Calculated properties

Task: estimate the DFT (r2SCAN) result for Mn4Co3Ru [Pmmm, #47].
Answer: average Mn Bader charge 0.52 e, average Co Bader charge -0.43 e and average Ru Bader charge -0.78 e

Task: estimate the r2SCAN+rVV10 result for Ca3PbPo4 [Pmmm, #47].
Answer: average Ca Bader charge 1.45 e, average Pb Bader charge 0.69 e and average Po Bader charge -1.26 e

Task: estimate the DFT (r2SCAN) result for CaAuSi [Imm2].
Answer: average Ca Bader charge 1.40 e, average Au Bader charge -1.20 e and average Si Bader charge -0.20 e

Q: What does r2SCAN+U give for VO2 [Pca21, #29]?
A: The average V Bader charge is 2.22 e and the average O Bader charge is -1.11 e.

Task: estimate the DFT (r2SCAN) result for SrGaAl3 [I4mm, #107].
Answer: average Sr Bader charge 1.34 e, average Ga Bader charge -1.96 e and average Al Bader charge 0.21 e

Task: estimate the r2SCAN+U+rVV10 result for Rb2CdNiCl6 [R-3m, #166].
Answer: average Rb Bader charge 0.89 e, average Cd Bader charge 1.22 e, average Ni Bader charge 1.18 e and average Cl Bader charge -0.70 e

Task: estimate the r2SCAN+rVV10 result for In2(C2O4)3·6H2O [P21/c, #14].
Answer: average In Bader charge 2.08 e, average H Bader charge 0.65 e, average C Bader charge 1.76 e and average O Bader charge -1.25 e

Task: estimate the DFT (r2SCAN) result for Au13Zn3 [P4mm].
Answer: average Au Bader charge -0.16 e and average Zn Bader charge 0.71 e

Task: estimate the DFT (r2SCAN) result for Co3AlSi5 [C2/c].
Answer: average Co Bader charge -1.33 e, average Al Bader charge 2.16 e and average Si Bader charge 0.37 e

Task: estimate the DFT (r2SCAN) result for Mo2Pd3 [I4/mmm, #139].
Answer: average Mo Bader charge 0.67 e and average Pd Bader charge -0.45 e

Task: estimate the r2SCAN+rVV10 result for BaSn4Sb2 [R-3m].
Answer: average Ba Bader charge 1.29 e, average Sn Bader charge 0.12 e and average Sb Bader charge -0.90 e

Task: estimate the DFT (r2SCAN) result for TiFePd2 [P4/mmm, #123].
Answer: average Ti Bader charge 1.44 e, average Fe Bader charge 0.20 e and average Pd Bader charge -0.82 e

Q: What does r2SCAN+rVV10 give for BaSrRhZn [R3m, #160]?
A: The average Ba Bader charge is 0.91 e, the average Sr Bader charge is 0.85 e, the average Rh Bader charge is -1.45 e and the average Zn Bader charge is -0.31 e.

Q: What does r2SCAN+rVV10 give for Y8CAs3Te3 [R-3m, #166]?
A: The average Y Bader charge is 1.67 e, the average C Bader charge is -2.45 e, the average As Bader charge is -2.09 e and the average Te Bader charge is -1.55 e.

Task: estimate the DFT (r2SCAN) result for Sc6AgAl5 [Cmmm].
Answer: average Sc Bader charge 1.35 e, average Ag Bader charge -1.42 e and average Al Bader charge -1.33 e

Task: estimate the DFT (r2SCAN) result for Pr2(HPO3)3·H2O [P21/c, #14].
Answer: average Pr Bader charge 2.38 e, average H Bader charge -0.10 e, average P Bader charge 3.67 e and average O Bader charge -1.53 e

Q: What does r2SCAN+rVV10 give for C26H18I2N2Pd [P-1, #2]?
A: The average N Bader charge is -1.26 e, the average H Bader charge is 0.07 e, the average Pd Bader charge is 0.49 e, the average C Bader charge is 0.06 e and the average I Bader charge is -0.39 e.

Task: estimate the DFT (r2SCAN) result for KAg(SO4)2 [P-1, #2].
Answer: average K Bader charge 0.91 e, average Ag Bader charge 1.30 e, average S Bader charge 4.04 e and average O Bader charge -1.29 e

Task: estimate the DFT (r2SCAN) result for Mg2Pt3Ge2 [R3m, #160].
Answer: average Mg Bader charge 1.64 e, average Pt Bader charge -1.28 e and average Ge Bader charge 0.28 e

Q: What does DFT (r2SCAN) give for CaNi5Si3 [Cmcm, #63]?
A: The average Ca Bader charge is 1.43 e, the average Ni Bader charge is -0.43 e and the average Si Bader charge is 0.25 e.

Task: estimate the DFT (r2SCAN) result for Sc3GeC [Cmcm].
Answer: average Sc Bader charge 1.47 e, average Ge Bader charge -2.07 e and average C Bader charge -2.36 e

Task: estimate the DFT (r2SCAN) result for ScZrCu [Fmmm, #69].
Answer: average Sc Bader charge 1.33 e, average Zr Bader charge -0.02 e and average Cu Bader charge -1.31 e

Task: estimate the r2SCAN+rVV10 result for Ag4SeS [I41md].
Answer: average Ag Bader charge 0.31 e, average Se Bader charge -0.53 e and average S Bader charge -0.72 e

Q: What does DFT (r2SCAN) give for Pt2Ag4Au3 [P-1, #2]?
A: The average Pt Bader charge is -0.28 e, the average Ag Bader charge is 0.24 e and the average Au Bader charge is -0.14 e.

Q: What does DFT (r2SCAN) give for KTlSO4 [P21/m, #11]?
A: The average K Bader charge is 0.88 e, the average Tl Bader charge is 0.84 e, the average S Bader charge is 4.02 e and the average O Bader charge is -1.44 e.

Task: estimate the r2SCAN+rVV10 result for CrSiSe3 [R-3, #148].
Answer: average Cr Bader charge 1.26 e, average Si Bader charge 1.63 e and average Se Bader charge -0.96 e

Task: estimate the DFT (r2SCAN) result for Sc3Ni4Zn [R-3m, #166].
Answer: average Sc Bader charge 1.49 e, average Ni Bader charge -1.10 e and average Zn Bader charge -0.07 e

Task: estimate the DFT (r2SCAN) result for Mg4NiSb [Immm].
Answer: average Mg Bader charge 1.43 e, average Ni Bader charge -3.08 e and average Sb Bader charge -2.63 e

Task: estimate the DFT (r2SCAN) result for NbIrGa [P-6m2].
Answer: average Nb Bader charge 1.25 e, average Ir Bader charge -1.35 e and average Ga Bader charge 0.09 e

Task: estimate the DFT (r2SCAN) result for La2FeCo2 [Immm, #71].
Answer: average La Bader charge 1.10 e, average Fe Bader charge -0.34 e and average Co Bader charge -0.94 e

Task: estimate the r2SCAN+rVV10 result for Sr3Au2Bi2 [C2/m].
Answer: average Sr Bader charge 1.39 e, average Au Bader charge -0.90 e and average Bi Bader charge -1.19 e

Q: What does r2SCAN+rVV10 give for Tl2HgZrCl6 [R3, #146]?
A: The average Tl Bader charge is 0.77 e, the average Hg Bader charge is 0.05 e, the average Zr Bader charge is 2.45 e and the average Cl Bader charge is -0.67 e.